{"compound": "trigonal strontium nickel niobate (Sr3NiNb2O9)", "space_group": "No. 164", "system": "(01-12) surface plane, a half layer of O termination above SrNbO", "method": "r²SCAN+U", "direction-averaged surface stress (tensile positive) [N/m]": 1.3}
{"compound": "orthorhombic ordered MgTe0.75S0.25(1 1 0) surface", "space_group": "No. 31", "system": "Te termination above Mg and Te", "method": "r²SCAN+rVV10", "direction-averaged surface stress (tensile positive) [N/m]": 0.4}
{"compound": "Sc3Au2Ga4", "space_group": "C2/m", "system": "(010) surface, ending in Sc3Au2Ga4 over Sc3Au2Ga4", "method": "r2SCAN meta-GGA", "direction-averaged surface stress (tensile positive) [N/m]": 1.8}
{"compound": "trigonal Ca2BaTe3(10-11) surface", "space_group": "No. 164", "system": "a half layer of Ba termination above Te", "method": "r²SCAN+rVV10", "direction-averaged surface stress (tensile positive) [N/m]": 0.5}
{"compound": "tetragonal Ga5PtU(1 1 2) surface", "space_group": "No. 123", "system": "2 Ga termination above UPtGa", "method": "r2SCAN meta-GGA", "direction-averaged surface stress (tensile positive) [N/m]": 1.5}
{"compound": "tetragonal thallium gallium telluride (TlGaTe2)", "space_group": "No. 140", "system": "(1 0 1) surface plane, Te termination above TlGa", "method": "r²SCAN+rVV10", "direction-averaged surface stress (tensile positive) [N/m]": -0.1}
{"compound": "gamma-Nb4N3", "space_group": "I4/mmm", "system": "(100) surface, ending in Nb4N3 over Nb4N3", "method": "r2SCAN meta-GGA", "direction-averaged surface stress (tensile positive) [N/m]": 3.9}
{"compound": "orthorhombic Nb5B6(0 2 1) surface", "space_group": "No. 65", "system": "a half layer of Nb termination above Nb, Nb and B", "method": "r2SCAN meta-GGA", "direction-averaged surface stress (tensile positive) [N/m]": 3.6}
{"compound": "tetragonal RhSrGeN(1 0 1) surface", "space_group": "No. 129", "system": "Sr termination above Rh", "method": "r2SCAN meta-GGA", "direction-averaged surface stress (tensile positive) [N/m]": 1.0}
{"compound": "monoclinic Al13Os4(0 0 1) surface", "space_group": "No. 12", "system": "Al termination above Al and Al", "method": "r2SCAN meta-GGA", "direction-averaged surface stress (tensile positive) [N/m]": 1.2}
{"compound": "SmRuSi", "space_group": "P4/nmm", "system": "(001) surface, ending in Sm over Si", "method": "r2SCAN meta-GGA", "direction-averaged surface stress (tensile positive) [N/m]": 0.9}
{"compound": "monoclinic Au2PdNiBa8(1 0 -1) surface", "space_group": "No. 10", "system": "2 Ba termination above 2 Ba and NiPdAu2", "method": "r2SCAN meta-GGA", "direction-averaged surface stress (tensile positive) [N/m]": 0.2}
{"compound": "PaPt5", "space_group": "F-43m", "system": "(110) surface, ending in half a plane of Pt over PaPt3", "method": "r2SCAN meta-GGA", "direction-averaged surface stress (tensile positive) [N/m]": 2.1}
{"compound": "Sr3Al2Bi4", "space_group": "C2/c", "system": "(100) surface, ending in half a plane of Sr over Bi", "method": "r²SCAN+rVV10", "direction-averaged surface stress (tensile positive) [N/m]": 0.4}
{"compound": "cubic Mg3GeN(1 1 0) surface", "space_group": "No. 221", "system": "a half layer of Mg termination above MgGeN", "method": "r2SCAN meta-GGA", "direction-averaged surface stress (tensile positive) [N/m]": 0.0}
{"compound": "Ti3SnO8", "space_group": "Immm", "system": "(010) surface, ending in 2 O over Ti3SnO4", "method": "r2SCAN meta-GGA", "direction-averaged surface stress (tensile positive) [N/m]": 1.1}
{"compound": "cubic PdRuNb6(1 1 1) surface", "space_group": "No. 200", "system": "a half layer of Pd termination above 3 Nb", "method": "r2SCAN meta-GGA", "direction-averaged surface stress (tensile positive) [N/m]": 3.3}
{"compound": "orthorhombic SrBaSi(0 0 1) surface", "space_group": "No. 62", "system": "Ba termination above Si", "method": "r2SCAN meta-GGA", "direction-averaged surface stress (tensile positive) [N/m]": 0.4}
{"compound": "trigonal niobium subcarbide (Nb2C)", "space_group": "No. 164", "system": "(01-11) surface plane, Nb termination above C", "method": "r2SCAN meta-GGA", "direction-averaged surface stress (tensile positive) [N/m]": 2.6}
{"compound": "tetragonal InAu2(1 1 0) surface", "space_group": "No. 139", "system": "InAu2 termination above InAu2", "method": "r2SCAN meta-GGA", "direction-averaged surface stress (tensile positive) [N/m]": 2.5}
{"compound": "AuCu3-type ScIn3", "space_group": "Pm-3m", "system": "(110) surface, ending in half a plane of ScIn over 2 In", "method": "r2SCAN meta-GGA", "direction-averaged surface stress (tensile positive) [N/m]": 1.9}
{"compound": "GeSb2Te4", "space_group": "Pbam", "system": "(010) surface, ending in Te over Sb", "method": "r²SCAN+rVV10", "direction-averaged surface stress (tensile positive) [N/m]": 0.1}
{"compound": "thiospinel Rh2NiS4(1 1 1) surface", "system": "a half layer of Rh termination above Ni", "method": "r2SCAN meta-GGA", "direction-averaged surface stress (tensile positive) [N/m]": 0.2}
{"compound": "orthorhombic IrMn5(0 1 0) surface", "space_group": "No. 65", "system": "2 Mn termination above MnIr", "method": "r2SCAN meta-GGA", "direction-averaged surface stress (tensile positive) [N/m]": -0.3}
{"compound": "scheelite-type strontium molybdate(0 0 1) surface", "system": "2 O termination above SrMo", "method": "r2SCAN meta-GGA", "direction-averaged surface stress (tensile positive) [N/m]": 0.8}
{"compound": "tetragonal Pt2Hf2Mg(2 0 1) surface", "space_group": "No. 127", "system": "Pt termination above Hf", "method": "r2SCAN meta-GGA", "direction-averaged surface stress (tensile positive) [N/m]": 1.5}
{"compound": "tetragonal PtMg2(1 0 0) surface", "space_group": "No. 140", "system": "a half layer of Pt termination above Mg", "method": "r2SCAN meta-GGA", "direction-averaged surface stress (tensile positive) [N/m]": 0.6}
{"compound": "monoclinic InCu2SeS2(0 1 0) surface", "space_group": "No. 9", "system": "CuS termination above InSe", "method": "r2SCAN meta-GGA", "direction-averaged surface stress (tensile positive) [N/m]": 0.5}
{"compound": "orthorhombic CoMoW2B3(1 0 0) surface", "space_group": "No. 63", "system": "CoMoW2B3 termination above CoMoW2B3", "method": "r2SCAN meta-GGA", "direction-averaged surface stress (tensile positive) [N/m]": 3.1}
{"compound": "monoclinic CrBiO4F(1 1 0) surface", "space_group": "No. 12", "system": "F termination above O", "method": "r2SCAN meta-GGA", "direction-averaged surface stress (tensile positive) [N/m]": 0.1}
{"compound": "Cs2Li2GeO4", "space_group": "P-1", "system": "(001) surface, ending in Cs over O", "method": "r2SCAN meta-GGA", "direction-averaged surface stress (tensile positive) [N/m]": 0.7}
{"compound": "tetragonal Pd2CaGe2(0 0 1) surface", "space_group": "No. 139", "system": "a half layer of Ca termination above Ge", "method": "r2SCAN meta-GGA", "direction-averaged surface stress (tensile positive) [N/m]": 0.2}